crystal & system & theory & remark & result \\
\hline
α-cristobalite SiO$_2$(101) terminated by 4.9 non-geminal single silanol groups per nm² & reaction O-H* + SiMe3Cl + H2O → O-SiMe3* + HCl + H2O (first ligand exchange), A = 1.63 nm² per surface cell & ωB97M-V//r²SCAN+rVV10 with a CCSD(T) cluster correction & r2SCAN+rVV10 missed its lab check on barriers & activation barrier from the adsorbed state 1.29 eV; transition-state energy relative to the separated reactants 0.04 eV; reverse barrier from an intermediate 1.08 eV \\
pristine surface of amorphous InGaZnO$_4$ & F atom (bonded to Ga of the surface; F-surface Ga 1.75 Å) of reacted NF3 (split into NO (with O from the slab, on O), F (on In and Zn) and 2 × F (on Ga)), at a coverage of 0.86/nm² & PBEsol ΔSCF on r²SCAN+rVV10 geometries & not checked against measurements; one small patch, and a learned potential made the glass; other products may be lower & ΔE$_B$(F 1s) relative to N-bonded F in NF$_3$ gas -4.87 eV \\